First-principles data

hybrid DFT (HSE06) gives a neutral Pd-on-Y antisite (Pd<sub>Y</sub>) in YScPd<sub>2</sub> (Fm-3m) (32-atom simulation cell, with respect to the elemental phases) (remark: doubtful: it includes the strain energy of another functional's geometry) a formation energy E<sub>f</sub> of 0.55 eV.
DFT (r2SCAN) predicts that a neutral Ge interstitial in LaCoIrGe2 (I-4m2) (25-atom cell, from the pure elements) has a formation energy E<sub>f</sub> of 3.18 eV.
MACE-MPA-0 (machine-learned potential) predicts that a neutral Ru vacancy (V<sub>Ru</sub>) (next to 3 Pt and 9 Ru) in Ru<sub>5</sub>Pt (P-62m) (Ru-rich environment, 36 atoms per supercell) has a formation energy E<sub>f</sub> of 2.63 eV.
hybrid DFT (HSE06) predicts that a neutral Ta vacancy (V<sub>Ta</sub>) in Ta<sub>4</sub>CoAl (P4/mcc) (24-atom simulation cell, with respect to the elemental phases) (remark: doubtful: it includes the strain energy of another functional's geometry) has a formation energy E<sub>f</sub> of 3.90 eV.
r²SCAN+SOC gives a neutral Al vacancy in Y3IrAl3SnGe (P3) (27-atom cell, from the pure elements) (remark: doubtful: it includes the strain energy of another functional's geometry) a formation energy E<sub>f</sub> of 1.92 eV.
SOGGA predicts that a neutral C interstitial in Mg2NiIn8 (P4/mmm) (33-atom cell, from the pure elements) (remark: doubtful: it includes the strain energy of another functional's geometry) has a formation energy E<sub>f</sub> of 2.65 eV.
MACE-MPA-0 (machine-learned potential) gives a neutral Fe vacancy (V<sub>Fe</sub>) in Fe<sub>4</sub>Co<sub>4</sub>Ni<sub>5</sub> (I4/m) (26-atom simulation cell, with respect to the elemental phases) a formation energy E<sub>f</sub> of 1.76 eV.
DFT (r2SCAN) predicts that a neutral O vacancy (V<sub>O</sub>) (next to 2 Ru) in Ba<sub>3</sub>Ru<sub>2</sub>BiO<sub>9</sub> (P-3m1) (30-atom simulation cell, with respect to the elemental phases) has a formation energy E<sub>f</sub> of 3.89 eV.